Calculated properties

BaAg2TiF8 (P2/m, No. 10)
functional: DFT-r2SCAN
a: 4.524 Å
b: 7.608 Å
lattice constant c: 5.509 Å
mass per unit volume: 4.869 g/cc
average nearest-neighbor distance: 2.103 Å
conventional unit cell angle β: 96.07 degrees

InAl3N2As2 (P3m1, No. 156)
functional: DFT (LDA)
bulk modulus K: 102 GPa

LaSb2O4I (P4/mmm, No. 123)
functional: AM05
lowest optical-branch frequency at the BZ center (negative for an imaginary mode): 46.90 cm^-1

VAu5 (P2/m, No. 10)
functional: DFT-PBEsol
DOS near E_F (about ±0.4 eV): 0.693 states/eV per atom
Voigt–Reuss–Hill shear modulus: 36.52 GPa
aggregate Young's modulus Y (VRH): 102.1 GPa
largest atomic spin magnetic moment: 2.333 Bohr magnetons
Poisson's ratio (Hill): 0.398
v_L (polycrystal): 3.538 km s⁻¹

W2CuPt (P4/mmm)
functional: DFT (LDA)
remark: doubtful
DOS near E_F (about ±0.2 eV): 0.774 states/eV per atom
avg. Fermi velocity v_F: 3.746 10⁵ m/s

MoInZn2 (P4/mmm, No. 123)
functional: DFT-r2SCAN
remark: doubtful
avg. Fermi velocity v_F: 5.911 10⁵ m/s

Ca3Ag (Pm-3m)
functional: HISS
calculated band gap: 0.00 eV

YCo2Si2 (I4/mmm, No. 139), constrained to the CaCo2Si2 lattice
functional: DFT-r2SCAN
average nearest-neighbor distance: 2.417 Å
mean Y-site bond distance (CN = 16): 3.080 Å

LiTl4Br3I2 (C2/m, No. 12)
functional: DFT-r2SCAN
remark: doubtful
electron band mass: 0.47 m₀

RuCuP (F-43m, No. 216)
functional: r2SCAN+SOC
E_f: -0.30 eV/atom

K3P (P63/mmc, No. 194), (0001) plane strained biaxially by +3.6%, remaining dimensions unchanged
functional: DFT-PBEsol
strain energy: 9.952 meV per atom
mean in-plane normal stress in the tension-positive convention: 1.207 GPa

Fe2Co3Ni (P4mm, No. 99)
functional: DFT-PBEsol
remark: without LO-TO splitting
highest optical phonon frequency at Γ: 318 cm^-1